A surface W atom (bonded to H and 10 W; level with the adsorbate-free surface's top heavy atom) beside reacted SiH3(NiPr2) (split into C6H16NSi (on W) and H (on W)) on clean W(110) (coverage 0.88 per nm²) was studied in r²SCAN+rVV10 (remark: other products may be lower), where its d_W-H equals 1.88 Å, its lower end of the W–W bond-length range equals 2.68 Å and its longest W-W bond distance equals 3.20 Å.